Calculated properties

[HSE06 on r2SCAN geometries] low-density a-InGaZnO₄ (ρ = 4.75 g/cm³), In atom (bonded to 5 O at 2.04 to 2.34 Å), defect-free, quenched sample 6 (remark: such values missed their lab check, which had only other elements; a learned potential made the glass; the sign means little, as η is near 1): quadrupole coupling constant C_Q of ¹¹⁵In = -214 MHz